Computed values

Calculations on a C atom (in C5H13O2Si; bonded to 2 H and 2 C) of the adsorbed product of the step O-H* + Si(nPr)(OMe)3 → O-Si(nPr)(OMe)2* + MeOH on hydroxylated m-HfO2(-111) with terminal and bridging OH coverages of 2.3 and 2.3 nm⁻² (coverage 0.76 × 10¹⁴ cm⁻²) with r2SCAN+rVV10 (remark: the product may have lower forms) yield a d_C-H of 1.09 Å, a shortest C-C bond distance of 1.52 Å, a max. C-C bond distance of 1.53 Å and a z − z(top heavy atom of the adsorbate-free surface) of 2.8 Å.